Calculated properties

DD-PBE0 on HSE06 geometries gives a B_{C} center in 4H-CSi (4H polytype, charge +1, spin 1, on the quasi-cubic site of C, about Cs symmetry, nucleus: Si with 3 C at 1.88 to 1.89 Å and 1 B at 1.93 Å, 1.93 Å from the atom with the most spin) (remark: the ground state is unsure) a net spin within the atom's Voronoi cell of 0.004 electrons.
PBEsol on HSE06 geometries predicts that an Yᵢ center in diamond cubic Si (Fd-3m) (charge +1, spin 1, about C3v symmetry, nucleus: Y with 10 Si at 2.56 to 2.87 Å, part of the defect and with the most spin) (remark: the ground state is unsure) has a net spin within the atom's Voronoi cell of 0.230 electrons.